Cu4Br3Cl [P-43m]
functional: PET-OMAD-S+D3(BJ) (machine-learned potential)
bulk modulus: 63 GPa

Se [C2]
functional: MACE-MPA-0+D3(BJ) (machine-learned potential)
bulk modulus: 21 GPa
expt.: Se (P3121): bulk modulus = 8.3 GPa (298 K)

Pd2HgTe3 [P-3m1]
functional: PET-OMat-S (machine-learned potential)
bulk modulus: 47 GPa

antiperovskite Ca3GeN
functional: PET-OMat-S (machine-learned potential)
bulk modulus: 53 GPa

Li6CdCl8 [Fm-3m]
functional: PBEsol+D3(BJ)
bulk modulus: 36 GPa

BN [F-43m]
functional: LDA
bulk modulus: 394 GPa
expt.: bulk modulus = 382 GPa (zincblende, angle-dispersive XRD)

Y4O4Br3Cl [I4mm]
functional: SevenNet-0 (machine-learned potential)
bulk modulus: 21 GPa

Ag3Zn7 [P3m1]
functional: PET-MAD-S 1.6 (machine-learned potential)
bulk modulus: 87 GPa

SrMgHfTiO6 [Pmm2]
functional: SevenNet-l3i5 (machine-learned potential)
bulk modulus: 87 GPa

AlCo3 [Pm-3m]
functional: PET-OMat-S (machine-learned potential)
bulk modulus: 171 GPa

TaV3O8 [C2/m]
functional: CHGNet 0.3.0 (machine-learned potential)
bulk modulus: 199 GPa

CoPt3Pd8Ni4 [R3m]
functional: EAM (force field)
bulk modulus: 202 GPa

TaNb3C4 [Pm-3m]
functional: PET-OMat-S (machine-learned potential)
bulk modulus: 291 GPa

Ta3NbN4O4 [Cm]
functional: MACE-MPA-0+D3(BJ) (machine-learned potential)
bulk modulus: 200 GPa

In3P2As [I-4m2]
functional: GFN1-xTB (tight binding)
bulk modulus: 63 GPa

In2GaPAs2 [P3m1]
functional: GGA-PBEsol
bulk modulus: 63 GPa